Calculated properties

With phonons at Γ and the response to a field (r²SCAN+rVV10), we obtain for ordered Mg0.25Hg0.5Cd0.25Se (I-42m) a static permittivity, as AMSET was given it of 15.1 and a polar phonon's effective energy of 14 meV.

With phonons at Γ and the response to a field (r²SCAN), we obtain for Ag2MgGeTe4 (I-42m) (temperature: 900, bands: hse06, carriers: holes, doping: 19) a static permittivity, as AMSET was given it of 12.4 and a polar phonon's effective energy of 22 meV.

Calculations on Ag2AuGe2Si3P6 (Cm) with phonons at Γ and the response to a field (r²SCAN) yield a static permittivity, as AMSET was given it of 19.9 and a polar phonon's effective energy of 16 meV.

With phonons at Γ and the response to a field (r²SCAN+rVV10), we obtain for AgTe (Pbca) (temperature: 600, bands: hse06, carriers: electrons, doping: 19) a static permittivity, as AMSET was given it of 15.1 and a polar phonon's effective energy of 6 meV.

Calculations on Nb2SiTe4 (P21/c) (temperature: 600, bands: hse06, carriers: holes, doping: 19) with phonons at Γ and the response to a field (r²SCAN+rVV10) yield a static permittivity, as AMSET was given it of 18.3 and a polar phonon's effective energy of 32 meV.

With phonons at Γ and the response to a field (r²SCAN+rVV10), we obtain for CsGe7P15 (R3m) (temperature: 900, bands: hse06, carriers: electrons, doping: 19) a static permittivity, as AMSET was given it of 12.9 and a polar phonon's effective energy of 20 meV.

With phonons at Γ and the response to a field (r²SCAN), we obtain for Li2HfTiRhIrGeSi (R3m) (temperature: 900, bands: hse06, carriers: holes, doping: 19) a static permittivity, as AMSET was given it of 27.5 and a polar phonon's effective energy of 33 meV.

Calculations on KSrBiTeO6 (P21) (temperature: 300, bands: hse06, carriers: holes, doping: 19) with phonons at Γ and the response to a field (r²SCAN) yield a static permittivity, as AMSET was given it of 24.4 and a polar phonon's effective energy of 49 meV.

With phonons at Γ and the response to a field (r²SCAN), we obtain for Ag2CdTiTe4 (I-42m) (temperature: 300, bands: hse06, carriers: holes, doping: 19) a static permittivity, as AMSET was given it of 14.6 and a polar phonon's effective energy of 15 meV.

With phonons at Γ and the response to a field (r²SCAN), we obtain for LuCoTe (F-43m) (temperature: 300, bands: hse06, carriers: holes, doping: 19) a static permittivity, as AMSET was given it of 23.6 and a polar phonon's effective energy of 27 meV.

With phonons at Γ and the response to a field (r²SCAN+rVV10), we obtain for Hg2GeTe4 (I-4) (temperature: 600, bands: hse06, carriers: holes, doping: 19) a static permittivity, as AMSET was given it of 19.0 and a polar phonon's effective energy of 12 meV.

Calculations on ordered TlIn0.5Ga0.5Te2 (P42/mcm) with phonons at Γ and the response to a field (r²SCAN+rVV10) yield a static permittivity, as AMSET was given it of 30.4 and a polar phonon's effective energy of 9 meV.

With phonons at Γ and the response to a field (r²SCAN), we obtain for Se3S (P3121) (temperature: 600, bands: hse06, carriers: holes, doping: 19) a static permittivity, as AMSET was given it of 7.2 and a polar phonon's effective energy of 15 meV.

With phonons at Γ and the response to a field (r²SCAN), we obtain for HgAs2 (Pna21) (temperature: 900, bands: hse06, carriers: electrons, doping: 19) a static permittivity, as AMSET was given it of 20.6 and a polar phonon's effective energy of 9 meV.

Calculations on NaAg3Ni2O6 (R-3c) (temperature: 600, bands: hse06, carriers: electrons, doping: 19) with phonons at Γ and the response to a field (r²SCAN) yield a static permittivity, as AMSET was given it of 15.6 and a polar phonon's effective energy of 36 meV.

With phonons at Γ and the response to a field (r²SCAN), we obtain for ZnInSbTe (Pca21) (temperature: 600, bands: hse06, carriers: holes, doping: 19) a static permittivity, as AMSET was given it of 12.9 and a polar phonon's effective energy of 22 meV.